Calculated properties

We ran transition-state theory on rev-vdW-DF2//r²SCAN+rVV10 (no better than guessing on published processes) on the initial uptake of (cyclopentadienyl)tris(dimethylamido)hafnium after the inhibitor 1,3-dimethylimidazol-2-ylidene (100 Pa; a full layer wherever it stays) on pristine Cu(111) compared to a-HfO₂ with a surface OH density of 6.7 per nm² (precursor supplied at 10 Pa) (remark: this method missed its lab check on sticking probabilities; first steps on ideal surfaces, not a film's selectivity; one patch of a glass that a learned potential made; the limits are for a further step that takes 1 s or no time; this approach missed its lab check on selectivity; uptake on Cu(111) is rough) and found that its lower estimate of log10 of the relative uptake rate, Cu(111) vs. HfO₂, at T = 150 °C is -21.0 and its upper limit of log10(R_Cu(111)/R_HfO₂) for uptake at 150 °C is -17.2.